Calculated properties

At the MACE-MPA-0 (machine-learned potential) level, MgCd3O4 [Pmmm] shows a heat of formation of -1.5 eV atom⁻¹.
At the SevenNet-0+D3(BJ) (machine-learned potential) level, Rb2LiTlI4 [P2/m, No. 10] shows a V/N of 41 Å^3/atom.
According to MACE-MPA-0 (machine-learned potential), Ag3Bi [Pmmn, No. 59] (remark: without LO-TO splitting) has a highest phonon wavenumber at q = 0 (without LO–TO splitting) of 121 cm-1.
At the PBEsol level, LaY2Fe3Si6 [C2/m, No. 12] shows an aggregate compressional wave velocity V_P of 6.220 km s⁻¹, a polycrystalline shear wave velocity of 3.288 km s⁻¹ and a Debye temperature (elastic) of 429.6 K.
At the PBEsol level, AgScSO5 [C2/c] shows a heat of formation of -1.8 eV atom⁻¹.
According to PET-OMat-S (machine-learned potential), MnFeZn2 [Fm-3m, No. 225] has a heat of formation of 0.1 eV atom⁻¹.
At the PBEsol level, Pd3PtAg4 [C222] shows a V/N of 16 Å^3/atom.
At the r²SCAN+rVV10 level, Fr2MnI2Cl4 [I4/mmm] (+1% biaxial strain in the (001) plane, other dimensions held) shows a magnetization M of 0.3 μB per atom.